First-principles data

adsorbed 4-atom Mn cluster on hydroxylated monoclinic-phase HfO₂(1̄11) carrying 2.3 terminal and 2.3 bridging OH per nm², lowest heaped or upright form; r2SCAN+rVV10; r_min(Mn-Mn) within the cluster: 2.54 angstrom; min. distance to a surface oxygen atom: 2.00 angstrom; net atomic charge summed over the cluster, Bader method: 0.95 e; cluster-projected net spin moment, Hirshfeld scheme: 1.5 μ_B; energy to detach the cluster from the support with its shape held frozen (positive if bound): 4.28 eV
supported Mn_6 cluster on 1L PtSe₂ (1T polytype), lowest flat-lying form; r2SCAN+rVV10 (remark: its magnetic state differs between methods; the flat form isn't level); r_min(Mn-Mn) within the cluster: 2.59 angstrom; min. distance to a surface selenium atom: 2.47 angstrom; net atomic charge summed over the cluster, Bader method: 3.04 e; cluster-projected net spin moment, Hirshfeld scheme: 8.4 μ_B; energy to detach the cluster from the support with its shape held frozen (positive if bound): 6.66 eV